Computed values

We ran optB88-vdW on the (100) surface of Cd4ZnS2Se3 in Imm2 (8.3 Å film) and found that its VBM depth below vacuum is 5.9 eV.
When V_{Si}[0] in NdRh2Si2 in I4/mmm (25-atom cell, from the pure elements) is calculated with PBEsol, the E_f is 3.5 eV.
When ordered LiTa0.5Nb0.5O3 in R-3 is calculated with MACE-MPA-0+D3(BJ) (machine-learned potential), the ΔE_f is -2.8 eV per atom.
We ran PBEsol on ordered In0.5Ga0.5P(11-20) in P3m1 (6.0 Å film) and found that its electron affinity χ is 4.5 eV.
When P_{Se} in pyrite-type palladium diselenide (1 in 16) is calculated with PBE, the mean density of states in a window of roughly ±0.4 eV centred on E_F is 0.556 states/eV per atom.
When ordered W0.6Mo0.4(010) in Fmmm (9.0 Å film) is calculated with PBE, the WF is 4.8 eV.
We ran LDA on Al substituting for Nb in TaNbS3Se in P3m1 (1 in 4) and found that its mean density of states in a window of roughly ±0.4 eV centred on E_F is 0.586 states/eV per atom.
We ran PBEsol on ordered Sc0.4In0.4Al0.2N(100) in C2/m (4.6 Å film) and found that its γ_surf is 2.5 J/m².